Computed values

1. a-MgO-SiO₂-B₂O₃-Al₂O₃ (molar ratio 42.4:36.4:16.4:4.8): r2SCAN (remark: a learned potential made the glass) static dielectric constant 6.25